Compound & Space group & Case & Theory & Remark & Result \\
\hline
corundum-type gallium(III) oxide & - & (11$\bar{2}$0) facet, slab thickness = 5.0 Å & DFT (PBEsol) & - & ionization energy 6.96 eV \\
HfTi2Sb & Cmcm & (110) surface, 7.6 Å film & r2SCAN meta-GGA & - & average DOS within approximately ±0.2 eV of the Fermi level 1.224 states/eV per atom \\
trigonal Ni$_3$Cu$_2$Ga & P$\bar{3}$m1 & (11$\bar{2}$0) facet, slab thickness = 7.9 Å & v2-sregTM & - & work function φ 4.92 eV \\
rhombohedral IrRh$_2$In$_4$ & R$\bar{3}$m & (10$\bar{1}$1) facet, slab thickness = 3.8 Å & SCAN+rVV10 & doubtful: it includes the strain energy of another functional's geometry & surface energy σ 1.43 J/m^2 \\
TaNi$_2$Te$_3$ & - & cobalt substitutional on nickel (9-fold site) in a sheet, 1/12 substitution & r2SCAN meta-GGA & doubtful: the result may have an error that comes from the set-up or the analysis & work function φ 4.66 eV \\
tetragonal Nb$_8$Au & I4/mmm & (101) facet, slab thickness = 9.5 Å & PET-MAD-S 1.6 (machine-learned potential) & - & surface energy σ 2.37 J/m^2 \\
Ca$_8$Mg$_2$Rh & - & (001)-cut slab, thickness t ≈ 13 Å (ordered-cell indices) & r2SCAN meta-GGA & - & work function φ 2.92 eV \\
trigonal NaRhS$_2$ & P$\bar{3}$m1 & (11$\bar{2}$0) facet, slab thickness = 3.6 Å & mTASK & doubtful & work function φ 4.83 eV \\
tetragonal V$_3$Cu$_2$ & I4/mmm & (001) facet, slab thickness = 13.7 Å & r2SCAN meta-GGA & - & mean nearest-neighbor separation 2.532 Å; geometric slab thickness excluding atomic radii 12.56 Å; shortest interatomic distance d$_{min}$ 2.481 Å \\
monoclinic Pd$_2$InSb & P2$_1$/c & - & r2SCAN+SOC & doubtful: it includes the strain energy of another functional's geometry & formation energy from the elements -0.50 eV per atom \\
Zr2CS MAX phase & P63/mmc & - & PET-MAD-S 1.6 (machine-learned potential) & - & formation energy from the elements -1.60 eV per atom \\
rhombohedral RbAgF$_2$ & R$\bar{3}$m & (10$\bar{1}$0) facet, slab thickness = 7.1 Å & HSE03 & - & theoretical band gap 3.29 eV \\